Simulation summary

compound & symmetry & case & method & remark & result \\
\hline
alpha-AlF3 & R-3c & Ta on Al's site, in the growth that favours it most, with chemical potentials relative to the elements of -0.07 eV for Ta and -3.04 eV for Al & r²SCAN with HSE06 band edges & an unsure finite-size correction; not checked against measurements & formation energy with Fermi level at valence band top (charge +2) -9.28 eV; formation energy with Fermi level at valence band top (charge -2) 21.78 eV \\
Ca1 Pd1 Si1 & P21/c, monoclinic & relaxed using the r2SCAN functional, b the shortest axis and c the longest & r²SCAN+SOC + Boltzmann transport with a constant relaxation time & the same calculation in r2SCAN missed its lab check on Hall coefficients for a constant mean free path; a component's sign depends on the scattering that is assumed & ordinary weak-field Hall coefficient at 295 K (negative if electron-like) (averaged over directions) 7.19 ×10⁻¹⁰ m³/C \\
amorphous Al3O3N & - & reaction Al-O + H2O → Al-OH + H-O of one molecule with one Al-O bond, lowest found in a search over such bonds & r²SCAN on r²SCAN+rVV10 geometries & barely checked against measurements; a learned potential made the glass; probably about 0.2 eV too low, to judge by coupled cluster on molecules; the search is unsure in glasses with a metal; the molecule may have easier ways to react; a higher saddle may lie on the way & transition-state energy (relative to the free gas and the empty glass) 0.27 eV \\
Ge6 La2 Zn3 & Cmcm, orthorhombic & r²SCAN meta-GGA geometry, axes labelled b, a, c from longest to shortest & PBEsol + Boltzmann transport with a constant mean free path & not checked against measurements & transverse orbital magnetoresistance Δρ/ρ (averaged over three axes, with field times mean free path at 100 T nm) 6.7 %; transverse orbital magnetoresistance Δρ/ρ (averaged over three axes, with field times mean free path at 1000 T nm) 130 %; longitudinal orbital magnetoresistance Δρ/ρ (averaged over three axes, with field times mean free path at 100 T nm) 2.9 %; longitudinal orbital magnetoresistance Δρ/ρ (averaged over three axes, with field times mean free path at 1000 T nm) 30 % \\
gas-phase dissociative attachment (e + SiH3OO → SiH3 + O2⁻) & - & parent molecule: silylperoxyl radical & CCSD(T)//ωB97X-D3(BJ) & not checked against measurements & thermochemical threshold energy at 0 K 1.70 eV \\
a-Ga-Zn-O (cation ratio Ga:Zn = 1:2) & - & O atom (bonded to 1 Ga and 2 Zn; 3.60 Å from the defect) at interstitial H (charge -1; as a hydroxyl; nearest metals Zn at 2.3 Å, Zn at 2.4 Å, Ga at 2.6 Å, Ga at 2.6 Å and Ga at 2.9 Å) & HSE06 on r²SCAN geometries & such values missed their lab check; a learned potential made the glass; metals trap two of the electrons, and in HSE06 such forms are almost never as stable as charge +1; the sign means little, as η is near 1 & quadrupole coupling C_Q of ¹⁷O 5.12 MHz \\
silicon carbide (SiC) & P63mc, hexagonal & substitutional N on the C site at the Si core of the basal 90° Shockley partial dislocation, 4H polytype, Burgers vector 1/3⟨1-100⟩, line along ⟨11-20⟩, glide plane (0001), core structure: glide set, with the double-period reconstruction, one defect per 12.3 Å of line & HSE06 on r²SCAN geometries & not checked against measurements & most stable charge state (at the core, Fermi level at mid-gap) 1 e; most stable charge state (in the bulk, Fermi level at mid-gap) 1 e; transition level above the bulk valence band (+1/-1, at the core) 2.85 eV \\
Σ33 (225)[1-10] symmetric tilt grain boundary in CsCl-type IrAl & - & - & RPBE & not checked against measurements & grain boundary energy 1.164 J/m² \\
alpha-quartz silicon dioxide & P3221, trigonal & substitutional Sb on the Si site, lowest formation energy configuration for each q & hybrid DFT (HSE06) & not checked against measurements & transition level above valence band (0/-1) 4.06 eV; pressure coefficient of the transition level's height above the valence band (0/-1) 80 meV/GPa; pressure coefficient of the transition level's depth below the conduction band (0/-1) 25 meV/GPa \\
amorphous form of InGaZnO4 & - & In atom (bonded to 6 O at 2.12 to 2.30 Å), non-defective cell, melt-quench realization 2 & HSE06 on r²SCAN geometries & such values missed their lab check, which had only other elements; a learned potential made the glass & quadrupole coupling C_Q of ¹¹⁵In 120 MHz \\
the reaction Ru(PF3)5(g) + 15 HCOOH(g) → Ru(s) + 15 CO2(g) + 5 PH3(g) + 15 HF(g) & - & - & ωB97M(2) with measured sublimation enthalpies & the same calculation in ωB97M-V missed its lab check & reaction enthalpy at 298 K 7.67 eV \\
gaseous IrHF3⁻ & - & triplet, anion of: trifluorohydridoiridium & ωB97X-D3(BJ) & - & Ir-H distance 1.605 Å; shortest Ir-F distance (center to ligand) 1.875 Å; longest Ir-F distance (center to ligand) 2.024 Å; smallest F-Ir-F angle 91 degrees; largest F-Ir-F angle 178 degrees; smallest F-Ir-H angle 89 degrees \\
CoSi2 & Fm-3m & off-center Ti on Co's site & RPBE & not checked against measurements & formation energy relative to that of Ti's most stable site (extreme Co-rich limit, where a native defect costs no energy) 2.45 eV; formation energy relative to that of Ti's most stable site (extreme Si-rich limit, where a native defect costs no energy) 1.54 eV; formation energy relative to that of Ti's most stable site (chemical potentials midway between their two extremes) 2.00 eV \\
gas-phase reaction GaEt → GaH + C2H4 & - & - & ωB97M-V//PBE0-D3(BJ) & this method missed its lab check; the saddle lies below the separated products & activation enthalpy at 298 K (one step) 98.4 kJ/mol; Gibbs energy of activation at 298 K and 1 bar (one step) 102 kJ/mol; Gibbs energy of activation at 500 K and 1 bar (one step) 105 kJ/mol; Gibbs energy of activation at 700 K and 1 bar (one step) 107 kJ/mol \\
the product complex of the gas-phase reaction Ti(N(CH3)2)4 + C6H5OH → Ti(OC6H5)(N(CH3)2)3 + HN(CH3)2 & - & singlet; second reactant: a molecular model of a phenolic hydroxyl; surface modeled: an oxidised carbon mask, or a resist & r²SCAN-D4//ωB97X-D3(BJ) & not checked against measurements & enthalpy at 298 K relative to the separated reactants -116.5 kJ/mol \\
free-standing (001) slab of tetragonal (P42/nmc) ZrO2 with 2 cation layers & - & indices based on a 3.6 × 3.6 × 5.2 Å unit cell, bare surfaces & PBEsol on r²SCAN+rVV10 geometries & not checked against measurements & surface energy (mean of both faces) 1.2 J/m2; energy relative to the bulk monoclinic (P21/c) phase 1085.0 meV per cation; energy of the crystal that it was cut from relative to the bulk monoclinic (P21/c) phase 78.7 meV per cation; magnitude of the difference between its faces' vacuum levels 0.00 eV \\
hydroxylated α-Al2O3(0001), with 15.3 bridging OH per nm² & - & reaction O-H* + SiH4 → O-SiH3* + H2 (first ligand exchange), 1.37 nm² cell & rev-vdW-DF2//r²SCAN+rVV10 & r2SCAN+rVV10 missed its lab check on barriers & activation barrier (from the adsorbed state) 1.48 eV; transition-state energy (relative to the separated reactants) 1.22 eV; reverse barrier (from the adsorbed products) 0.68 eV; overall barrier (largest rise from any state to a later one, desorption included) 1.48 eV \\
one Ru atom on a free-standing 1H-TaS2 sheet with an O impurity on one S site of the upper surface & - & - & r²SCAN+rVV10 on rev-vdW-DF2 geometries & not checked against measurements; noisy, as this method makes the sheet falsely magnetic & barrier to pass through the sheet from its deepest site 3.75 eV \\
second transition state in the aqueous cleavage of the Si-O bond of Si(OH)2(O⁻)-OSiH3 (a cluster model of SiO2 in an alkali) by HF2⁻ & - & 3 further explicit waters, etchant at 1 mol/L, associative path; at this point: Si-O breaks & B3LYP-D4/C-PCM & continuum solvation is poor at so high a charge & Si-O distance (bond to the leaving group) 2.354 Å; magnitude of the imaginary frequency 150 cm-1 \\
cleavage of the In–P bond by aqueous HF2⁻ in the In(OH)2(H2O)-PH2 cluster model of InP & - & 1 M etchant, 3 more waters treated explicitly, bond from the metal to the incoming group forms first & PBE0-D3(BJ)/SMD//B3LYP-D4 & this method missed its lab check; the metal has fewer neighbors than in many solids, so may react far more easily than its film; the metal may hold too few waters; ωB97M-V's barriers on metals are below measured ones & Gibbs energy barrier at 25 °C (largest rise from the reactants or any minimum reached first, even off the path) 71.1 kJ/mol; log10 of the Eyring rate per bond in s⁻¹ (25 °C, 1 mol/L of etchant) 0.3 \\
O-vacancy defect near the interface of an amorphous ZrO2 film on amorphous SiO2 & - & layer: amorphous ZrO2, distance from interface 1: 0.3 Å, bonded atoms: 1 Si + 1 Zr & DFT (r2SCAN) & one site in one model; a metastable level in HSE06; a lower structure may be missing; the same calculation in HSE06 missed its lab check & transition level above valence band of amorphous ZrO2 (+2/+1) 3.28 eV \\
rutile TiO2 supercell of 8 formula units with 1 Ti replaced by Be and another 1 Be added interstitially & - & lowest-energy configuration found, relaxed to zero stress, space group P1, parent rutile axes with a ≤ b & DFT (LDA) & not checked against measurements; the rutile cell is partly reconstructed; undoped rutile TiO2 comes out much too soft; includes local shifts around the defects & mean polar displacement of Ti along a 0.017 Å; mean polar displacement of Ti along b 0.015 Å; mean polar displacement of Ti along c 0.000 Å \\
niobium metal (Nb) & Im-3m, cubic & Mg solute–vacancy exchange jump into a neighboring Nb site, jump vector (0.5, 0.5, 0.5) in fractional coordinates, jump length 2.86 Å & PBEsol + a wind-force scattering model & the same calculation in r2SCAN missed its lab check; its sign is often wrong in transition metals & electron-wind coefficient K, the wind's effective charge times the resistivity (negative if pushed along the electron flow) (current along the jump) 50 μΩ cm \\
Ga-P bond breaking by HCl(aq) in GaP modeled as a Ga(OH)2(H2O)-PH2 cluster & - & 3 additional explicit water molecules, 1 M preassociated etchant, incoming ligand binds to the metal first & PBE0-D3(BJ)/SMD//B3LYP-D4 & this method missed its lab check; the change with temperature is unreliable; the metal has fewer neighbors than in many solids, so may react far more easily than its film; the metal may hold too few waters; ωB97M-V's barriers on metals are below measured ones & log10 of the Eyring rate per bond in s⁻¹ (80 °C, 1 mol/L of preassociated etchant) 3.7 \\
O-vacancy defect near the interface of an amorphous HfO2 film on amorphous InGaZnO4 & - & 0.0 Å from interface 1 in a-HfO2, coordinated by 2 Hf, 1 In and 1 Zn & hybrid DFT (HSE06) & one site in one model; this method missed its lab check & isotropic In-115 hyperfine coupling of the atom with the most spin (charge state +1) 8709.6 MHz \\
NiCp(NO) adsorbed on Al/Ni-terminated NiAl(110) & - & - & detailed balance with unit sticking on optB88-vdW//rev-vdW-DF2 & the same calculation in rev-vdW-DF2 missed its lab check on binding energies & log10 of the desorption rate constant in s⁻¹ (200 °C) -5.7; log10 of the desorption rate constant in s⁻¹ (300 °C) -1.7; log10 of the desorption rate constant in s⁻¹ (400 °C) 1.1 \\
F-43m 3C-SiC with 1.56% Al occupancy of the C site (7.6×10²⁰ cm⁻³) & - & periodic dopants in charge state q = 0, undoped lattice parameters from r2SCAN, w/o SOC & TASK on r²SCAN geometries & not checked against measurements & magnetic moment per dopant 1 μB; magnetic moment on Al 0.15 μB; magnetic moment on Al's neighbors 0.20 μB \\
solid Co(C13H14) (C13H14 has SMILES c1c[cH-]c(CCCc2ccc[cH-]2)c1) & - & molecular crystal, space group Pc, 2 formula units per primitive cell & rev-vdW-DF2 & this method missed its lab check on differences between like compounds; this functional's sublimation energies depend on the pseudopotentials & static sublimation energy (no vibrations) 102.6 kJ/mol; sublimation enthalpy at 298 K (estimated as the static energy minus 2RT) 97.6 kJ/mol; energy to separate the crystal into unrelaxed molecules 103.0 kJ/mol; energy change of a free molecule on relaxing from its shape in the crystal -0.4 kJ/mol \\
titanium mononitride (TiN) & Fm-3m, cubic & Cl at a vacancy trap on the N sublattice, chlorine with 6 Ti and 12 N in its coordination shell & DFT (r2SCAN) & - & shortest Cl-Ti distance 2.37 Å; shortest Cl-N distance 3.00 Å; distance of Cl from the nearest ideal N site (a vacated one) 0.00 Å \\
the reaction chain-C6* → CCCC* + C2* on Rh(111) & - & chain-C6: a chain of bare carbon atoms & rev-vdW-DF2 & not checked against measurements & reaction energy (each species adsorbed separately) 0.32 eV \\
the reaction TiCpCl3* + AlH(CH3)2* → TiCpCl2* + AlH(CH3)2Cl* on Al-terminated γ-TiAl(110) & - & - & RPBE//rev-vdW-DF2 & this method puts whole depositions too far uphill; may include the slab's own magnetism; a bond is so stretched that an adsorbate may be little more than its pieces & reaction energy (each species adsorbed separately) -0.41 eV \\
the reaction Ir(MeCp)(cod)(g) + 37/2 H2(g) → Ir(s) + 14 CH4(g) & - & cod: 1,5-cyclooctadiene & ωB97M(2) with measured sublimation enthalpies & the same calculation in ωB97M-V missed its lab check & reaction enthalpy at 298 K -12.47 eV \\